compound, symmetry, system, functional, surface formation energy [J m⁻²]
RaN₂O₆, "Pnma, No. 62", (101) slab, r2SCAN+rVV10, 0.27